{"formula": "Ca2Mg3Rh2", "sg": "C2/m", "xc": "r²SCAN", "remark": "metallic, and in good metals electrons carry most of the heat", "bulk over shear modulus": 2.04, "longitudinal sound speed [km/s]": 4.82, "transverse sound speed [km/s]": 2.63, "mean sound speed [km/s]": 2.93, "Debye temperature [K]": 312, "minimum lattice thermal conductivity [W/(m K)]": 0.72}
{"formula": "Ba7Bi4O", "sg": "C2/m, No. 12", "xc": "r²SCAN+rVV10", "field gradient Vzz (O) [×10²¹ V/m²]": -4.14, "field gradient's asymmetry (O)": 0.11, "quadrupole coupling size (O) [MHz]": 2.56, "highest NQR line (O) [MHz]": 0.768}